{"formula": "wurtzite GaN", "sg": "P6_3mc", "case": "In substitutional on Ga, using elemental reference phases for the atomic chemical potentials", "xc": "rev-vdW-DF2 with HSE06 band edges", "remark": "not checked against measurements", "energy of defect formation with the Fermi level at the gap centre [eV]": 1.67, "stable charge state q at midgap EF [e]": 0.00}
{"formula": "monoclinic HfO2", "sg": "P2_1/c", "case": "Hf monovacancy next to an O monovacancy, charge -1, spin 1/2, on the O site with 3 Hf at a mean 2.08 Å, about C1 symmetry, nucleus: O with 3 Hf at 2.05 to 2.15 Å, 2.59 Å from the atom with the most spin", "xc": "DD-PBE0 on HSE06 geometries", "remark": "this charge is never the stable one", "¹⁷O isotropic hyperfine coupling constant [MHz]": -11.4, "axial component of the ¹⁷O hyperfine tensor, (A∥ − A_iso)/2 [MHz]": -7.86, "¹⁷O quadrupolar coupling constant CQ [MHz]": 1.13, "spin-up minus spin-down electron count in the atom's Voronoi cell [electrons]": 0.043}